- orthorhombic ZrSi2 (space group Cmcm), freestanding 1.1-nm-thick (001)-oriented thin film, 6 atomic layers: r2SCAN meta-GGA relaxed interlayer distance between layers 1 and 2 from the top 1.769 Å, relaxed interlayer distance between layers 2 and 3 from the top 1.887 Å, relaxed interlayer distance between layers 3 and 4 from the top 1.824 Å
- tetragonal Al3Hf (space group I4/mmm), freestanding 2.88-nm-thick (001)-oriented thin film, D022 structure, 13 atomic layers, both faces Al-terminated: r2SCAN meta-GGA relaxed interlayer distance between layers 1 and 2 from the top 2.130 Å, relaxed interlayer distance between layers 2 and 3 from the top 2.157 Å, relaxed interlayer distance between layers 3 and 4 from the top 2.230 Å
- orthorhombic TiSi2 (space group Fddd), freestanding 3.1-nm-thick (111)-oriented thin film, with a the shortest axis and c the longest, 50 atomic layers, both faces Si-terminated and cut 0.28 Å above the next Si layer: r2SCAN meta-GGA (remark: partly reconstructed from the ideal cut) relaxed interlayer distance between layers 1 and 2 from the top 0.343 Å, relaxed interlayer distance between layers 2 and 3 from the top 1.026 Å, relaxed interlayer distance between layers 3 and 4 from the top 0.137 Å
- cubic TaN (space group Fm-3m), freestanding 0.66-nm-thick (100)-oriented thin film, 3 atomic layers: r2SCAN meta-GGA relaxed interlayer distance between layers 1 and 2 from the top 2.220 Å, relaxed interlayer distance between layers 2 and 3 from the top 2.220 Å